Computed values

solvated intermediate in oxidation of the Si-Ge bond of cluster Si(GeH3)(OH)2-GeH3 (SiGe model) by HO2⁻ in aqueous solution, 1 further explicit water, etchant at 1 mol/L, multistep oxidation; at this point: adduct by ωB97M-V/SMD//B3LYP-D4 => Si-Ge Wiberg bond order (bond to the leaving group) 0.79, q_IAO(central Si) 1.30 e, leaving-germanium IAO charge 0.09 e
first transition state in aqueous cleavage of the Si-Ge bond of Si(GeH3)2(OH)-GeH3 (cluster model of SiGe) by OH⁻ with N(CH3)4⁺, 3 further explicit waters, etchant at 1 mol/L, its parts already together, associative path; at this point: Si-O forms by ωB97M-V/SMD//B3LYP-D4 => Si-Ge Wiberg bond order (bond to the leaving group) 0.93, q_IAO(central Si) 0.70 e, leaving-germanium IAO charge 0.20 e, Wiberg bond order of the Si–O bond being formed 0.11
the first intermediate in the aqueous cleavage of the Si-Ge bond of Si(OH)3-Ge(SiH3)3 (a cluster model of SiGe) by F⁻, 3 further explicit waters, etchant at 1 mol/L, associative path; at this point: adduct by ωB97M-V/SMD//B3LYP-D4 => Si-Ge Wiberg bond order (bond to the leaving group) 0.80, q_IAO(central Si) 1.63 e, leaving-germanium IAO charge -0.38 e, WBI of the newly formed Si–F bond 0.40